Calculated properties

β-Si<sub>3</sub>N<sub>4</sub>(0001) surface terminated with 6.0 NH<sub>2</sub> and 6.0 NH per nm², band of the Si-N stretch of NH2 bonded to Si (mixed with the rock of NH2 bonded to Si; one mode per cell) at the reacting site after the step N-MoCl4* + NH3 → N-MoCl3(NH2)* + HCl (earlier: MoCl5 binds at N-H and loses Cl as HCl; one surface proton had also moved), 1.5 nm² cell | PBEsol (remark: the product may have lower forms) | average interatomic distance in the bonds that stretch 1.707 Å